Computed values

A two-dimensional crystal of ZnAs2F12 (P-1, no. 2) (2 monolayers) was studied in r²SCAN, where its conduction band minimum below the vacuum level equals 6.01 eV.